Simulation summary

formula  system  method  remark  log10 of the reaction probability per collision from the gas (300 °C, if the layer doesn't block it)
formation of COOH* and H* from HCOOH* on the Ru(101̄5) slab with EtCp preadsorbed at a surface density of 1.8 nm⁻²  1.69 nm² cell  harmonic transition-state theory on optB88-vdW//rev-vdW-DF2  the same calculation in rev-vdW-DF2 missed its lab check on clean surfaces' barriers; any barrier to entering the layer is left out; the saddle is mainly another motion than the bond's breaking  0.0